Calculated properties

## Cd3Zn3SSe5 in Cm
DFT (r2SCAN) results
harmonic average of the effective mass of holes over crystal directions: 0.335 m0

## Y2Ni4AlSi3 in P-4m2, -0.8% biaxial strain in the (001) plane
BEEF-vdW results
remark: doubtful
mean density of states in a window of roughly ±0.2 eV centred on E_F: 0.559 states/eV per atom